First-principles data

Task: estimate the PBEsol result for ordered Mg0.5Cd0.25Zn0.25Se [#166] (remark: doubtful).
Answer: hole conductivity effective mass (directional harmonic mean) 0.604 m₀

Q: What does PBEsol give for SiGe2C [#115] (under uniaxial strain of +1% in the [100] direction)?
A: The DOS within ~0.2 eV of EF is 0.072 states/eV per atom, the strain energy is 0.821 meV/atom and the uniaxial normal stress (compression negative) is 1.702 GPa.